Calculated properties

| compound | space group | functional | formation energy [eV per atom] |
|---|---|---|---|
| BaPbHfNbO6 | P4/nmm | DFT (r2SCAN) | -2.96 |
| ordered CuIn0.5Al0.5SSe | P1 | PET-OMAD-S+D3(BJ) (machine-learned potential) | -0.57 |
| La2Rh2PdSi3 | Amm2 | PET-MAD-S 1.6 (machine-learned potential) | -1.12 |
| CoPdNi4 | C2/m | DFT (r2SCAN) | 0.04 |